Computed values

We ran PBEsol on skutterudite Ru₄Sb₁₂Sr and found that its D(E) averaged from about 0.4 eV below to about 0.4 eV above E_F is 0.638 states/eV per atom.
When a neutral Pd-on-Pt antisite (site 5 of 5) in RuPt14Pd (P4/mmm) (32-atom cell) is calculated with r²SCAN+SOC, the D(E) averaged from about 0.4 eV below to about 0.4 eV above E_F is 1.345 states/eV per atom.
We ran r²SCAN on the neutral point defect Oᵢ in rhombohedral SbTeY₂ (R-3m) (cell size N_atoms = 28) and found that its D(E) averaged from about 0.4 eV below to about 0.4 eV above E_F is 0.326 states/eV per atom.
When the neutral point defect Va_Ti in tetragonal TaTiW₂ (P4mm) (cell size N_atoms = 32) is calculated with HSE06, the D(E) averaged from about 0.4 eV below to about 0.4 eV above E_F is 0.814 states/eV per atom.
When trigonal C₄Si₂Ti₅W (P3m1) is calculated with AM05, the D(E) averaged from about 0.4 eV below to about 0.4 eV above E_F is 0.304 states/eV per atom.
When the point defect Ni_Fe in tetragonal FePt₃ (P4/mmm) (1 out of 8) is calculated with r²SCAN (remark: doubtful), the D(E) averaged from about 0.4 eV below to about 0.4 eV above E_F is 0.768 states/eV per atom and the net magnetic moment of the simulation cell (spin only) is 2.879 μB.
When the point defect Ni_Si in tetragonal CaRhSi (P4/nmm) (1 out of 8) is calculated with r²SCAN+rVV10, the D(E) averaged from about 0.4 eV below to about 0.4 eV above E_F is 0.445 states/eV per atom.
When the neutral point defect Va_Zr in rhombohedral In₃Se₈TiZr₃ (R-3m) (cell size N_atoms = 30) is calculated with HSE06, the D(E) averaged from about 0.4 eV below to about 0.4 eV above E_F is 0.256 states/eV per atom.
We ran r²SCAN on the point defect Cu_Si in tetragonal Al₄LaPd₂Si (P4/nmm) (1 out of 4) and found that its D(E) averaged from about 0.4 eV below to about 0.4 eV above E_F is 0.380 states/eV per atom.
We ran r²SCAN on the point defect Ag_V in C15 Laves phase TaV₂ (1 out of 16) and found that its D(E) averaged from about 0.4 eV below to about 0.4 eV above E_F is 0.785 states/eV per atom.
We ran PBEsol on the neutral point defect Va_B in cubic BHf₄N₃ (Pm-3m) (cell size N_atoms = 32) and found that its D(E) averaged from about 0.4 eV below to about 0.4 eV above E_F is 0.280 states/eV per atom.
We ran r²SCAN on Cl substituting for C in rock-salt TiC (Fm-3m) (1 in 27) and found that its D(E) averaged from about 0.4 eV below to about 0.4 eV above E_F is 0.183 states/eV per atom.
We ran HSE06 on Au substituting for Co (next to 9 Co and 3 Rh) in RuRh2Co2 (P3m1) (25% Au) and found that its D(E) averaged from about 0.4 eV below to about 0.4 eV above E_F is 0.543 states/eV per atom, its electron spin polarization in an energy window around E_F is -14.65 %, its net magnetic moment of the simulation cell (spin only) is 11.33 μB and its largest atomic spin magnetic moment is 2.314 μB.
When the neutral point defect Sn_Ca in tetragonal AgCa₂Ga₆Sn (P-4m2) (cell size N_atoms = 30) is calculated with r²SCAN, the D(E) averaged from about 0.4 eV below to about 0.4 eV above E_F is 0.250 states/eV per atom.
We ran HSE06 on the neutral point defect Va_Ba (14-fold site) in monoclinic Ag₅Ba₆Ga (C2/m) (cell size N_atoms = 24) (remark: doubtful: the cell, or its vacuum, may be too small for this result) and found that its D(E) averaged from about 0.4 eV below to about 0.4 eV above E_F is 0.628 states/eV per atom.
When Mg3La4Ge (P4/mmm) is calculated with mBEEF, the D(E) averaged from about 0.4 eV below to about 0.4 eV above E_F is 0.912 states/eV per atom.
We ran MVS on YZr4O9 (P1) and found that its D(E) averaged from about 0.4 eV below to about 0.4 eV above E_F is 0.299 states/eV per atom.
When a neutral Pt-on-In antisite (3-fold site) in BaPtIn5 (P4/mmm) (28-atom cell) is calculated with HLE17, the D(E) averaged from about 0.4 eV below to about 0.4 eV above E_F is 0.445 states/eV per atom.
We ran HSEsol on the neutral point defect Va_Se (next to 1 Ta and 2 W) in a sheet of S₂Se₂TaW (cell size N_atoms = 36) and found that its D(E) averaged from about 0.4 eV below to about 0.4 eV above E_F is 0.283 states/eV per atom.
When the neutral point defect Al_Ni in tetragonal Al₂Ni₂Zn (P4/mbm) (cell size N_atoms = 30) is calculated with BLYP, the D(E) averaged from about 0.4 eV below to about 0.4 eV above E_F is 0.259 states/eV per atom.
When the neutral point defect Va_Sn in tetragonal Ag₄Ba₂Ge₃Sn (P-4m2) (cell size N_atoms = 40) is calculated with HSE06, the D(E) averaged from about 0.4 eV below to about 0.4 eV above E_F is 0.440 states/eV per atom.
We ran HSE06 on the point defect Zn_In in cubic In₂La₆NO (Fm-3m) (1 out of 8) and found that its D(E) averaged from about 0.4 eV below to about 0.4 eV above E_F is 0.430 states/eV per atom.
When the point defect Ga_Co in monoclinic Al₄CoNi₃ (C2/m) (1 out of 4) is calculated with PBEsol, the D(E) averaged from about 0.4 eV below to about 0.4 eV above E_F is 0.443 states/eV per atom, the net magnetic moment of the simulation cell (spin only) is 0.000 μB and the largest atomic spin magnetic moment is 0.000 μB.
We ran PBEsol on Ta2NbWSi8 (P2/m) and found that its D(E) averaged from about 0.4 eV below to about 0.4 eV above E_F is 0.262 states/eV per atom.
We ran r²SCAN on a neutral Ti vacancy in Ti2V2W3 (R-3m) (28-atom cell) and found that its D(E) averaged from about 0.4 eV below to about 0.4 eV above E_F is 1.177 states/eV per atom.
We ran r²SCAN on orthorhombic CCrMn₂ (Cmcm) and found that its D(E) averaged from about 0.4 eV below to about 0.4 eV above E_F is 0.940 states/eV per atom.
When the neutral point defect Ta_Mo (next to 4 Mo and 4 Ta) in rhombohedral Mo₃Ta₂ (R-3m) (cell size N_atoms = 35) is calculated with WC, the D(E) averaged from about 0.4 eV below to about 0.4 eV above E_F is 0.531 states/eV per atom.
We ran HSE06 on the neutral point defect La_Al (4-fold site) in tetragonal Al₂LaPd₂ (P4/nmm) (cell size N_atoms = 30) and found that its D(E) averaged from about 0.4 eV below to about 0.4 eV above E_F is 0.558 states/eV per atom.
When the neutral point defect Va_O (site 1 of 2) in monoclinic CO₃Zr₈ (C2/m) (cell size N_atoms = 36) is calculated with r²SCAN, the D(E) averaged from about 0.4 eV below to about 0.4 eV above E_F is 0.601 states/eV per atom.
When the point defect Se_S (site 1 of 4) in hexagonal Mo₂S₈TaTi (P-6m2) (doped with 4.17% selenium) is calculated with r²SCAN+SOC, the D(E) averaged from about 0.4 eV below to about 0.4 eV above E_F is 0.296 states/eV per atom.
We ran HSE06 on monoclinic In₃MnZr (P2/m) (remark: not the ground state) and found that its D(E) averaged from about 0.4 eV below to about 0.4 eV above E_F is 0.363 states/eV per atom, its electron spin polarization in an energy window around E_F is -7.74 %, its largest atomic spin magnetic moment is 4.503 μB and its E_mix (ref. Mn₂In₃ and Zr₂In₃, both P4/m) is -0.495 meV atom⁻¹.
We ran r²SCAN+SOC on Ag substituting for Pd (11-fold site) in BaPd4B (Pnma) (1 in 16) and found that its D(E) averaged from about 0.4 eV below to about 0.4 eV above E_F is 0.295 states/eV per atom.